Calculated properties

- HfTaSi₂ [Pmmm, orthorhombic]: PET-MAD-S 1.6 (machine-learned potential) lowest zone-centre optic mode frequency (negative when imaginary) -123.7 1/cm
- CaMgZr2P4 [P4/mmm]: MACE-MPA-0 (machine-learned potential) lowest zone-centre optic mode frequency (negative when imaginary) 64.73 1/cm
- Cu₂Nb₂O₇ [C2, monoclinic]: CHGNet 0.3.0 (machine-learned potential) lowest zone-centre optic mode frequency (negative when imaginary) 34.39 1/cm
- MgZn₂N₂ [P3̄m1, trigonal]: DFT (PBE) lowest zone-centre optic mode frequency (negative when imaginary) 136.4 1/cm
- Al₄Se₃S [P3m1, trigonal]: PBE+D3(BJ) lowest zone-centre optic mode frequency (negative when imaginary) 23.12 1/cm
- SnSe₂, ultrathin sheet: DFT (PBE) lowest zone-centre optic mode frequency (negative when imaginary) 105.9 1/cm
- wurtzite GaAs, under biaxial strain of -2.4% in the (0001) plane: PET-OMat-S+D3(BJ) (machine-learned potential) lowest zone-centre optic mode frequency (negative when imaginary) 46.88 1/cm
- AgAl [P6̄m2, hexagonal]: DFT (PBE) lowest zone-centre optic mode frequency (negative when imaginary) 125.9 1/cm
- zhangpeishanite (BaFCl): DFT (PBE) lowest zone-centre optic mode frequency (negative when imaginary) 80.84 1/cm
- purple plague (AuAl2) [Fm-3m], -1.6% uniaxial strain along [001]: DFT (PBEsol) lowest zone-centre optic mode frequency (negative when imaginary) 228.8 1/cm
- Al4N3P [P-43m]: optB88-vdW lowest zone-centre optic mode frequency (negative when imaginary) 245.3 1/cm
- Ge₃Si₃N₈ [P6̄, hexagonal], (0001) plane strained biaxially by +2.4%, remaining dimensions unchanged: DFT (PBEsol) lowest zone-centre optic mode frequency (negative when imaginary) 137.1 1/cm, ε∞ (isotropic average) 4.864